Simulation summary

r2SCAN+rVV10 gives a neutral Ni-site vacancy (site 2 of 2) in MgNi2IrO6 (R3) (40-atom cell, from the pure elements) (remark: doubtful: it includes the strain energy of another functional's geometry) an E_f of 4.05 eV.
MS-B86bl predicts that neutral B on the Ga site (3-fold site) in GaB3N2P2 (Cm) (32-atom cell, from the pure elements) (remark: doubtful: it includes the strain energy of another functional's geometry) has an E_f of -0.29 eV.
PBEsol predicts that a neutral Ir-site vacancy (4-fold site) in Ca2RhIr3Sn4 (P-4m2) (30-atom cell, from the pure elements) has an E_f of 0.59 eV.
r²SCAN predicts that a neutral N self-interstitial in AlB3N4 (P-43m) (32-atom cell, from the pure elements) has an E_f of 5.60 eV.
SOGGA gives neutral Ir on the Cu site in Sc2IrCu (P4/mmm) (32-atom cell, from the pure elements) (remark: doubtful: it includes the strain energy of another functional's geometry) an E_f of -1.45 eV.
PBEsol predicts that a neutral In-site vacancy (4-fold site) in Sr2Ag4In3Al (P-4m2) (30-atom cell, from the pure elements) has an E_f of 1.08 eV.
HSE06 gives neutral Ir on the Co site (next to 4 Fe and 8 Ir) in FeIr4Co3 (I4/mmm) (32-atom cell, from the pure elements) (remark: doubtful: it includes the strain energy of another functional's geometry) an E_f of 0.09 eV.
HSE06 predicts that a neutral Ti-site vacancy (site 3 of 4) in Ti5Nb3C4 (Cm) (24-atom cell, from the pure elements) (remark: doubtful: it includes the strain energy of another functional's geometry) has an E_f of 4.48 eV.
LDA predicts that a neutral Y-site vacancy (18-fold site) in Y3Cu9Al2 (C2/m) (28-atom cell, from the pure elements) (remark: doubtful: it includes the strain energy of another functional's geometry) has an E_f of 4.30 eV.
PET-OMat-S+D3(BJ) (machine-learned potential) predicts that neutral Ga on the In site (site 1 of 2) in In2Ga6Se7S (P3m1) (48-atom cell, from the pure elements) has an E_f of -0.31 eV.
PBEsol gives a neutral As-site vacancy in GaAl2As2Sb (Imm2) (30-atom cell, from the pure elements) an E_f of 3.56 eV.
r2SCAN+SOC predicts that the neutral H interstitial in YSc2Zn (P4mm) (32-atom cell, from the pure elements) (remark: doubtful: it includes the strain energy of another functional's geometry) has an E_f of -1.20 eV.
r2SCAN+SOC gives a neutral Zn-site vacancy (site 2 of 3) in HgZn2S3 (Pmm2) (48-atom cell, from the pure elements) an E_f of 4.14 eV.
r²SCAN gives neutral Mn on the Sc site in Sc2MnNi2 (C2/m) (30-atom cell, from the pure elements) an E_f of 0.83 eV.
PET-MAD-S 1.6 (machine-learned potential) predicts that a neutral Ge-site vacancy (site 7 of 11) in Sn3Ge11 (R3m) (42-atom cell, Ge-rich) has an E_f of 1.22 eV.
GAM gives a neutral Ti-on-Sb antisite (site 2 of 2) in Ti11Sb5 (C2) (32-atom cell, Sb-rich) (remark: doubtful: it includes the strain energy of another functional's geometry) an E_f of 2.23 eV.
PET-MAD-S 1.6 (machine-learned potential) predicts that neutral Pd on the Zn site in RhPdZnGa (P4mm) (32-atom cell, from the pure elements) has an E_f of 0.84 eV.
SOGGA predicts that a neutral Mg-site vacancy in Mg2Zr2Ti (I4/mmm) (65-atom cell, from the pure elements) (remark: doubtful: it includes the strain energy of another functional's geometry) has an E_f of 1.54 eV.
HSE06 gives a neutral B-on-Rh antisite in LaRh2B2N (I4/mmm) (30-atom cell, from the pure elements) (remark: doubtful: it includes the strain energy of another functional's geometry) an E_f of 4.11 eV.
PBEsol predicts that a neutral O-site vacancy (site 2 of 3) in LaFe3B4O12 (R32) (40-atom cell, from the pure elements) (remark: not the ground state) has an E_f of 3.62 eV.
r2SCAN+rVV10 gives a neutral Al vacancy (site 1 of 3) in Co4PtAl5 (P4/mmm) (40-atom cell, from the pure elements) an E_f of 3.83 eV.
r²SCAN predicts that a neutral Cl vacancy (2-fold site) in a sheet of AgAuCl4 (36-atom cell, from the pure elements) has an E_f of 1.60 eV.
LDA predicts that a neutral O self-interstitial in MgCd2Zn4O7 (Cm) (42-atom cell, from the pure elements) (remark: doubtful: it includes the strain energy of another functional's geometry) has an E_f of 0.34 eV.
PBEsol predicts that neutral Pd on the As site in Pd4Cu3As (I4/mmm) (32-atom cell, from the pure elements) has an E_f of 0.41 eV.
r2SCAN+D3(BJ)-ATM gives a neutral La-site vacancy (next to 1 As, 2 Ge and 3 Te) in La6Ge2AsTe3 (P-1) (36-atom cell, from the pure elements) (remark: doubtful: it includes the strain energy of another functional's geometry) an E_f of 4.73 eV.
PBEsol predicts that a neutral Ta self-interstitial in Sr2TaNbO6 (P4/mmm) (30-atom cell, from the pure elements) has an E_f of 7.20 eV.
r²SCAN gives a neutral Au-site vacancy in Heusler ZrAu2In (Fm-3m) (32-atom cell, from the pure elements) an E_f of 0.69 eV.
r2SCAN+D3(BJ)-ATM predicts that neutral Hg on the Se site in ordered Hg0.5Zn0.5Se (P-4m2) (32-atom cell, from the pure elements) (remark: doubtful: it includes the strain energy of another functional's geometry) has an E_f of 2.34 eV.
r2SCAN-L gives a neutral Ni-site vacancy (site 1 of 2) in WCoNi2 (I-4m2) (32-atom cell, from the pure elements) (remark: doubtful: it includes the strain energy of another functional's geometry) an E_f of 1.50 eV.
PET-MAD-S 1.6 (machine-learned potential) gives a neutral Ru-site vacancy in Sc3RuAg2 (P4/mmm) (24-atom cell, from the pure elements) an E_f of 2.00 eV.
PET-OMat-S (machine-learned potential) predicts that a neutral Ge self-interstitial in Ti4GeC2P (P-6m2) (32-atom cell, from the pure elements) has an E_f of 2.68 eV.
HSE06 gives neutral Mg on the Ga site in SrMg2AuGa (I4mm) (25-atom cell, from the pure elements) (remark: doubtful: it includes the strain energy of another functional's geometry) an E_f of 0.79 eV.